First-principles data

matlockite-type BaClF in P4/nmm was studied in DFT (r2SCAN), where its mass per unit volume equals 4.53 g/cm3, its formation energy with respect to competing phases equals -54 meV atom⁻¹ and its atomisation energy per atom equals 5.02 eV atom⁻¹. As measured, it has a density of 4.51 g/cm³ (tetragonal, 291 K).

GaAs, doped with 10^19.15 cm⁻³ Zn, grown at 800 °C with anion share 0.7 was studied in VASP (PBEsol with hybrid band edges), where its log₁₀ of the valence-band hole concentration in cm⁻³ equals 19.15, its base-10 logarithm of the compensating charge per cubic centimeter equals 16.57, its log10 of the solubility limit in cm⁻³ equals 20.16 and its dopant supersaturation equals -0.432 eV.

Ba2MgSi2O7 in P-42_1m, no. 113 was studied in DFT (r2SCAN), where its atomic volume equals 15.2 A^3/atom.

Within r2SCAN+rVV10, Ba2ScAuSi2 in P-4m2, no. 115 is found to have a mass per unit volume of 5.91 g/cm3, a formation energy with respect to competing phases of 88 meV atom⁻¹, an atomisation energy per atom of 4.33 eV atom⁻¹ and a D(EF) of 0.12 per eV per atom.